Computed values

Within mBEEF, ordered BaN3Br0.5Cl0.5 (space group No. 6) is found to have a volume of 20.9 Å³ per atom.

Within DFT-PBEsol, ZrNbRu2 (space group No. 123) is found to have a density of states within about 0.4 eV of the Fermi level of 0.963 states/eV per atom.

the ThCuAsO(100) surface (space group No. 129) (7.9 Å thick film) was studied in hybrid DFT (HSE06), where its ionization potential equals 3.29 eV.

Fe3Ge (space group Pm-3m) was studied in r²SCAN+rVV10, where its net moment equals 1.90 μB per atom. Experiment gives Fe3Ge (Pm-3m) a saturation moment per atom of 1.65 μB (cubic L1_2 (ε1), 0 K).

A neutral vacant tin site (VSn) in AgGa6Sn (space group No. 123) (supercell of 32 atoms) was studied in AM05, where its density of states within about 0.4 eV of the Fermi level equals 0.392 states/eV per atom.

Within hybrid DFT (HSE06), a neutral nickel-on-germanium antisite (NiGe) in Ni5GeS2 (space group No. 139) (vs. pure elements, 32 atoms/cell) (remark: doubtful: it includes the strain energy of another functional's geometry) is found to have a defect formation energy of -0.19 eV.

Ti2V2ZnAlC2 (space group No. 44) was studied in MACE-MPA-0 (machine-learned potential), where its volume equals 13.0 Å³ per atom.

Within DFT-PBEsol, the ZnGeN2(11-20) surface (space group No. 160) (4.8 Å thick film) is found to have an ionization potential of 5.68 eV.